Simulation summary

When WFe2 (Fd-3m, cubic) is calculated with r2SCAN, the DOS at the Fermi level is 0.94 per eV per atom.
When TiTa3B8 (P6/mmm, hexagonal) is calculated with r2SCAN, the interband imaginary permittivity ε″ at 0.5 eV is 93, the interband imaginary permittivity ε″ at 0.75 eV is 41, the interband imaginary permittivity ε″ at 1 eV is 30, the interband imaginary permittivity ε″ at 1.25 eV is 24, the interband imaginary permittivity ε″ at 1.5 eV is 19 and the interband imaginary permittivity ε″ at 2 eV is 18.
We ran r2SCAN on CaMgAl (Pmmn, orthorhombic) and found that its plasma frequency is 4.12 eV, its rms band velocity at the Fermi level is 6.43 ×10⁵ m/s, its ρλ is 20.5 ×10⁻¹⁶ Ω m², its ωp,min is 1.57 eV, its highest plasma frequency ωp in any direction is 5.70 eV and its product of resistivity and electron mean free path along the most favourable axis is 12.4 ×10⁻¹⁶ Ω m².
We ran r2SCAN on BaSrYBiO6 (P222, orthorhombic) and found that its mean atoms-in-molecules (AIM) basin volume for Ba is 23.2 Å^3, its mean atoms-in-molecules (AIM) basin volume for Sr is 17.6 Å^3, its mean atoms-in-molecules (AIM) basin volume for Y is 11.9 Å^3, its mean atoms-in-molecules (AIM) basin volume for Bi is 12.1 Å^3 and its mean atoms-in-molecules (AIM) basin volume for O is 14.9 Å^3.
We ran r2SCAN+SOC on A-site-ordered spinel CuInCr4Se8 and found that its μ₀M_spin is 0.46 T.
We ran r2SCAN on the Mössbauer hyperfine parameters of 119Sn in Ti3TaSn2 (Cmmm, orthorhombic) and found that its isomeric shift of Sn referred to CaSnO3 or SnO2 is 1.60 mm/s, its Sn Mössbauer ΔEQ is -0.32 mm/s, its zz component of the Sn electric-field-gradient tensor in its principal axis system is 3.49 ×10²¹ V/m² and its EFG asymmetry (Sn) is 0.79.
We ran r2SCAN+rVV10 shifted to the HSE06 gap on AsOF (P21) and found that its direct absorption edge (α = 1 μm⁻¹) is 5.68 eV, its calculated onset energy in excess of the band gap Eg is 0.24 eV, its direct absorption edge (α = 10 μm⁻¹) is 6.02 eV, its 589 nm absorption coefficient due to k-conserving transitions is 0.00 per μm and its theoretical maximum power conversion efficiency of a 0.5 μm thick solar cell from direct absorption is 0.0 %.
When LaMnIrSi2 (I-4m2, tetragonal) is calculated with r2SCAN, the net spin moment is 0.00 μ_B/atom.